We ran r2SCAN+rVV10 on bis(ethylcyclopentadienyl)ruthenium adsorbed on a full inhibitor layer of dichlorodimethylsilane (bound by SiMe2Cl2 → SiC2H6Cl* + Cl*; 1.7 per nm²) on bare TiN(100) (1.78 nm² cell) and found that its shortest distance from the molecule's C to the surface's Ti is 3.43 Å, its height of the precursor's Ru above the undisturbed layer's top heavy atom is 2.2 Å and its net Bader charge of the adsorbed molecule is -0.02 e.